solid Y(C5HMe4)3 (C5HMe4 has SMILES Cc1c(C)c(C)[cH-]c1C), molecular crystal, space group R-3, 2 formula units per primitive cell / PBE0-D4//rev-vdW-DF2 (remark: the same calculation in rev-vdW-DF2 missed its lab check on differences between like compounds) / vibrationless sublimation energy Δ_subE at 0 K 122.9 kJ/mol / ΔH_subl at T = 298 K 118.6 kJ/mol / dispersion component (D4) of the static energy of sublimation 143.2 kJ/mol
Mg-doped GaAs (F-43m, 6.9×10²⁰ cm⁻³, 3.12% of Ga sites substituted), neutral dopants in a periodic supercell, undoped r2SCAN lattice parameters, without SOC / HSE06 on r2SCAN geometries (remark: not checked against measurements) / impurity scattering potential for holes (rms matrix element times cell volume) at q = 0.55 Å⁻¹ and 0.27 eV from the valence band edge 40 eV Å³